* tungsten(IV) sulfide, nanosheet, +2% biaxial strain in its plane: PBE EA 4.2 eV
* WMoTe4, sheet, +0.8% biaxial strain in its plane: r2SCAN (remark: doubtful: the k-points may have missed a band edge, or a crossing of bands) EA 3.9 eV
* ordered Hf₀.₅Zr₀.₅SSe, nanosheet, +2% biaxial strain in its plane: HSE06@PBE EA 4.8 eV
* zirconium(IV) selenide, nanosheet: PBE EA 5.1 eV
* SnSb₂Te₄, nanosheet: r2SCAN EA 4.1 eV
* ZrSnS4, sheet, +1% uniaxial strain in its plane, at right angles to a shortest lattice vector: LDA EA 6.5 eV
* CdInAlSe₄, nanosheet, on the lattice of CdInAlS4: PBE+D3(BJ) (remark: doubtful) EA 4.0 eV
* GeC, sheet, +1.6% uniaxial strain along a shortest lattice vector, other dimensions held: revPBE+D3(BJ) EA 2.6 eV
* InGaSeTe, sheet: HSE06 (remark: doubtful) EA 3.3 eV
* ordered Sn₀.₅Ge₀.₅Se, nanosheet, +2% biaxial strain in its plane: PBEsol (remark: doubtful) EA 3.7 eV
* InSb₃Te₆, nanosheet: PBEsol+D3 (remark: doubtful) EA 4.7 eV
* CrMoO₆, nanosheet, +0.5% biaxial strain in its plane: rSCAN (remark: doubtful) EA 7.7 eV
* GaTe, sheet, +2% biaxial strain in its plane: rSCAN EA 3.8 eV
* CaH₄ZnO₄, nanosheet, -0.5% biaxial strain in its plane: rev-vdW-DF2 EA 1.0 eV
* MoSTe, nanosheet: LDA (remark: doubtful) EA 3.5 eV
* SnSSe, nanosheet: PBE EA 5.1 eV
* SnPtS4, sheet, on the lattice of SnPtSe4: PBE EA 4.9 eV
* ordered PbS₀.₅Se₀.₅, nanosheet, on the lattice of Sn2SSe: HSE06@PBE (remark: doubtful: the k-points may have missed a band edge, or a crossing of bands) EA 3.5 eV
* GaOCl, sheet: HSE06@PBE EA 6.5 eV
* SnBiSbTe₄, nanosheet, +3% biaxial strain in its plane: PBE EA 4.8 eV
* antimonous chloride, nanosheet: PBEsol EA 4.3 eV
* PtSe2, sheet: PBEsol EA 4.3 eV
* tin(II) oxide, nanosheet, +1.6% uniaxial strain in its plane, at right angles to a shortest lattice vector: RPBE EA 2.3 eV
* Zn2NBr, sheet, +1% biaxial strain in its plane: PBE (remark: doubtful) EA 3.7 eV
* Sb4S3SeTe2, sheet, -1.2% uniaxial strain in its plane, at right angles to a shortest lattice vector: LDA (remark: doubtful) EA 4.8 eV
* ordered SnS₀.₅Se₀.₅, nanosheet, +1.6% uniaxial strain in its plane, at right angles to a shortest lattice vector: PBEsol EA 3.5 eV
* GeSb2Se2Te2, sheet, +0.75% biaxial strain in its plane: HSE06@PBE (remark: doubtful: the step to a band edge, which was taken from another method's bands, may not hold here) EA 5.1 eV
* gallium monosulfide, nanosheet: PBE EA 4.1 eV
* ordered Ga₂Se₀.₅S₂.₅, nanosheet, on the lattice of Sc4SeS5: PBE (remark: doubtful) EA 3.8 eV
* ordered Ge₀.₅Sn₀.₅SSe, nanosheet, -2.4% biaxial strain in its plane: PBE+D3(BJ) EA 5.4 eV
* ScTeCl, nanosheet: PBEsol EA 4.9 eV
* ordered PtSe₁.₅Te₀.₅, nanosheet: PBE+D3(BJ) (remark: doubtful) EA 4.9 eV